DFT results

Within PBEsol, Al<sub>2</sub>Ga<sub>3</sub>AsSb<sub>4</sub> in Cm, No. 8 is found to have a shortest bond length from As to its first coordination sphere of 2.471 Å and a longest As–neighbour distance in the first coordination sphere of 2.528 Å.
Within PBE, ZnMgO<sub>2</sub> in P4/mmm, No. 123 (uniaxial strain ε = +1.5% along [110]) is found to have an average volume per atom of 10.0 Å^3/atom.
MoSeTe in P-6m2, No. 187 ((0001) biaxial strain, ε = +2.4%) was studied in LDA (remark: without LO-TO splitting), where its highest phonon wavenumber at q = 0 (without LO–TO splitting) equals 325 1/cm.
BaTe3 in P-421m (+2.4% uniaxial strain along [100]) was studied in PET-OMat-S (machine-learned potential), where its average volume per atom equals 36.0 Å^3/atom.
Within PBE, HfMoC2O8 in I-4m2 (at 1.5 GPa) (remark: doubtful: so small a gap may close between the k-points) is found to have a theoretical electronic band gap of 0.05 eV.
W2Mo2SeS7 in Cm (+3% biaxial strain in the (100) plane) was studied in PBE+D3(BJ), where its theoretical electronic band gap equals 0.28 eV.
CdZrO3 in Pm-3m (on the lattice of CaZrO3) was studied in r2SCAN, where its wavenumber of the lowest-lying optical phonon at the Brillouin zone centre (negative if imaginary) equals -219.6 1/cm.
Sn<sub>2</sub>AuCu<sub>2</sub>Ni in I4mm, No. 107 was studied in LAK, where its D(E) averaged from about 0.2 eV below to about 0.2 eV above E<sub>F</sub> equals 0.302 states/eV per atom.